1. triclinic ordered SnSe0.25S0.75 (space group P1, #1): DFT-HSE06 (remark: doubtful: it includes the strain energy of another functional's geometry) energy of mixing from SnS and SnSe in the Cmc21 structure 4.070 meV/atom